Calculated properties

According to transition-state theory with Eckart tunneling on ωB97M-V//ωB97X-D3(BJ), the vapor-phase abstraction reaction of SiCl(CH3)3 with oxygen atoms producing SiCl(CH2)(CH3)2 and OH has a log10 of the rate constant in cm³ molecule⁻¹ s⁻¹ (100 °C, high-pressure limit) of -14.3, a log10 of the rate constant in cm³ molecule⁻¹ s⁻¹ (200 °C, high-pressure limit) of -13.8, a log10 of the rate constant in cm³ molecule⁻¹ s⁻¹ (300 °C, high-pressure limit) of -13.5 and a log10 of the rate constant in cm³ molecule⁻¹ s⁻¹ (400 °C, high-pressure limit) of -13.2.
At the r²SCAN+rVV10//rev-vdW-DF2 level, NH3 adsorbed on Al/Cu-terminated η2-CuAl(001) (axes b < c < a) (remark: the same calculation in rev-vdW-DF2 missed its lab check) shows an adsorption energy (negative if bound) of -1.25 eV.
According to HISS, interstitial oxygen in amorphous indium gallium oxide (In:Ga = 2:1) (at a site where it sits at charge 0 as a peroxide ion, one O bonded to In at 2.18, 2.23 and 2.26 Å, the other O to In at 2.17, 2.43 and 2.56 Å) (remark: a learned potential made the glass; not checked against measurements, and a related check on crystals missed; a single hole may be bound too weakly; one site in one model; a lower form of another sort isn't counted) has an effective correlation energy U of -1.49 eV.
According to r²SCAN+rVV10, a Mo atom (bonded to 6 C) of intact adsorbed Mo(CO)6 on bare AlN (10-10) substrate (coverage 1.08 × 10¹⁴ cm⁻²) (remark: a bond of the surface opens) has a shortest bond length Mo-C of 1.95 Å, a longest bond length Mo-C of 2.22 Å and a height above the adsorbate-free surface's top heavy atom of 3.0 Å.
At the rev-vdW-DF2 level, the reaction cyclo[CH2CH2CH2CHCH]* → cyclo[CH2CH2CHCHCH]* + H* on Ni/Si-terminated NiSi(010) (axes b < a < c) (remark: this method missed its lab check; the saddle has no imaginary mode on a rigid slab; the barrier may be too low, as DFT didn't follow the whole path) shows an activation barrier from the adsorbed reactant of 1.16 eV and an energy of the transition state relative to the gas-phase reactant of -0.78 eV.
At the HSE06 on r²SCAN geometries level, In substituting for Ge at the 90° Shockley partial in cubic Ge (space group Fd-3m) (Burgers vector 1/6⟨112⟩, line along ⟨110⟩, glide plane (111), core structure: glide set, with the double-period reconstruction, one defect per 16.1 Å of line) (remark: not checked against measurements; an electronic state is unsure) shows a most stable charge state (at the core, Fermi level at mid-gap) of -1 e and a most stable charge state (in the bulk, Fermi level at mid-gap) of -1 e.
At the binary-encounter-Bethe (BEB) theory on Hartree-Fock orbitals with an ωB97M-V threshold level, gaseous SbH(tBu)2 (name: bis(tert-butyl)hydridoantimony) (remark: not checked against measurements) shows a total electron-impact ionization cross section at 50 eV of 25.1 Å², a total electron-impact ionization cross section at 70 eV of 26.2 Å², a total electron-impact ionization cross section at 100 eV of 25.2 Å², a total electron-impact ionization cross section at 200 eV of 19.6 Å², a total electron-impact ionization cross section at 500 eV of 11.3 Å² and a total electron-impact ionization cross section at 1000 eV of 6.79 Å².
At the DFT-LDA level, polar orthorhombic (Pca21) ZrO2 with Tm on 6.25% of the cation sites and compensating vacancies on 1.56% of the O sites (stress-free, one quasi-random Zr30Tm2O63 cell) shows a mean static permittivity (at fixed strain) of 24.8, a static permittivity along the long axis a (at fixed strain) of 21.0, a static permittivity along b (at fixed strain) of 26.1 and a static permittivity along the polar axis c (at fixed strain) of 27.3.
At the r²SCAN on r²SCAN+rVV10 geometries level, a freestanding ZrO2 membrane with (001) faces and 6 cation layers, derived from the polar oIII polymorph (Pca2_1) (polar axis c, 1 by 2 cell, positive face plus 2 OH⁻, negative face plus 2 H⁺, Sn for Zr (1) per 53 Å² cell, middle-layer dopants) (remark: not checked against measurements; sensitive to the arrangement of H; its sign can depend on which middle layer the dopants took) shows a change on doping in the vacuum-level step (polarization's positive face minus polarization's negative face) of 0.13 eV.
At the r²SCAN level, the Mo vacancy on Si-terminated C11b MoSi2(112) (top atoms shifted to the lowest form found in the cut's own cell) (remark: not checked against measurements; its lowest form is Si vacancy plus Mo vacancy plus Si adatom; a lower form of the defect may exist; may depend on the cell's size; uses lower magnetic states in which it wasn't relaxed; this form of the face wouldn't be stable in equilibrium; may not be converged with the cell's size) shows an effective formation energy (against the bulk, stoichiometric crystal at 300 °C) of 1.45 eV.
According to DD-r²SCAN, vanadium substituting for titanium in anatase TiO2 (total magnetic moment 1 μB for q = 0 and 2 μB for q = -1) (remark: the host also self-traps holes; such barriers missed their lab check, and real ones can be far lower) has a Marcus capture barrier (hole capture at charge -1) of 1.09 eV.
At the r²SCAN+rVV10 level, the band of the O-H stretch of OH bonded to Si (the lower in wavenumber of 2 such; one mode per cell) at the reacting site after the step Y-O-H* + HfCl4 → Y-O-HfCl3* + HCl (earlier: YCp3 binds at O-H and loses Cp as CpH, then H2O replaces the grafted group's Cp with OH, releasing CpH (twice)) on α-cristobalite SiO2(101) with 4.9 single silanols per nm² (1.6 nm² cell) (remark: such values missed their lab check in r2SCAN+rVV10; one OH had gained or lost an atom beforehand, which the equation doesn't show; the product may have lower forms) shows a harmonic wavenumber of 3756 cm-1, an anharmonic wavenumber (Morse estimate) of 3564 cm-1 and a harmonic wavenumber with D in place of H of 2736 cm-1.
At the ωB97M-V/C-PCM//B3LYP-D4 level, the aqueous cleavage of the Sn-O bond of Sn(CH3)2(OH)-OSn(OH)2CH3 (a cluster model of a tin-oxo resist) by F⁻ (3 further explicit waters, etchant at 1 mol/L, a path on which the metal first binds the new group) (remark: this method missed its lab check; rough, as its top isn't a saddle; the metal has fewer neighbors than in many solids, so may react far more easily than its film; the metal may hold too few waters; ωB97M-V's barriers on metals are below measured ones; forms with a further bridge, which can be much lower, were left out) shows a Gibbs energy barrier at 25 °C (largest rise from the reactants or any minimum reached first) of 36.1 kJ/mol and a log10 of the Eyring rate per bond in s⁻¹ (25 °C, 1 mol/L of etchant) of 6.5.
According to HSE, the silicon-silicon pair (Si_Al–Si_Al) in AlAs (ground-state configuration in each charge state) (remark: not checked against measurements) has a change in formation energy at a hydrostatic volume change of -1.5% (charge 0) of -44 meV, a change in formation energy at a hydrostatic volume change of +1.5% (charge 0) of 38 meV, a change in formation energy at -2% biaxial strain in the (001) plane in the most favourable orientation (charge 0) of -82 meV, a change in formation energy at +2% biaxial strain in the (001) plane in the most favourable orientation (charge 0) of 16 meV, a change in formation energy at -1% strain under uniaxial stress along [110] in the most favourable orientation (charge 0) of -37 meV and a change in formation energy at +1% strain under uniaxial stress along [110] in the most favourable orientation (charge 0) of -23 meV.
According to r²SCAN, an O atom (bonded to 1 In and 3 Zn; 3.57 Å from the defect) at an O vacancy holding one H (charge -1; as H on metal; the missing O was bonded to 2 In and 1 Zn; nearest metals In at 1.7 Å, Zn at 1.8 Å, In at 2.6 Å, Zn at 2.8 Å and In at 3.0 Å) in amorphous In-Zn oxide (In:Zn = 1:5) (remark: not checked against measurements; a learned potential made the glass; it may ionize in a larger cell; metals trap two of the electrons, and in HSE06 such forms are almost never as stable as charge +1; without the cell's charged background, about 0.2 eV higher per unit of positive charge; with the core hole its sign may differ) has an initial-state O 1s binding-energy shift (relative to its element's mean in the defect-free film) of 0.27 eV and an initial-state O 1s binding-energy shift (relative to the same atom without the defect) of -0.05 eV.
At the rev-vdW-DF2 level, the dissociation of adsorbed AlBr2 into adsorbed AlBr and Br on Mo(110) (remark: this method puts whole depositions too far uphill) shows a reaction energy (each species adsorbed separately) of -0.80 eV.